Computed values

Q: What does r²SCAN on HSE06 geometries give for a Ga vacancy adjacent to a Be-on-Ga substitution in wurtzite GaN (charge -1, spin 3/2, about C1 symmetry, nucleus: Ga with 4 N at 1.93 to 1.96 Å, 1.93 Å from the atom with the most spin) (remark: the isotropic part lacks core polarization; in a test radical the isotropic part was over 25% off the all-electron value)?
A: The A$_{iso}$(⁶⁹Ga) is -41.3 MHz and the b(⁶⁹Ga) (axial hf term, A∥ = a + 2b) is 0.67 MHz.